First-principles data

Ca-Ni-Sn compound CaNi₄Sn₂ (I4/mcm, #140), after r2SCAN structural relaxation
functional: PBEsol
ρ₀λ product along a (constant mean free path approximation): 20.8 ×10⁻¹⁶ Ω m²
c-axis ρ₀λ figure of merit in the constant-mean-free-path approximation: 10.5 ×10⁻¹⁶ Ω m²
constant-mean-free-path ρλ (harmonic mean over the three principal axes): 15.7 ×10⁻¹⁶ Ω m²

beta-Si₃N₄ (P6₃/m, #176), O in an interstitial position paired with C substituting for Si, charge -2, atom: N with 1 C at 1.43 Å and 2 Si at 1.77 to 1.79 Å, 1.4 Å from the defect
functional: r2SCAN ΔSCF
remark: such values missed their lab check
N 1s binding energy shift with respect to the corresponding site in the pristine bulk: -0.11 eV
N 1s BE shift referenced to the mean over N sites in the pristine host: -0.01 eV
N 1s BE shift due to initial-state effects, relative to the same lattice site in the pristine bulk: -0.03 eV
final-state relaxation contribution to the N 1s BE shift from the perfect-lattice value at the same site: -0.08 eV